With rev-vdW-DF2, we obtain for the SiCl2 adsorbate on Cu(111) a shortest Si–Cu bond length between adsorbate and surface of 2.29 Å and a Cl-Si bond length of the adsorbed species of 2.09 Å.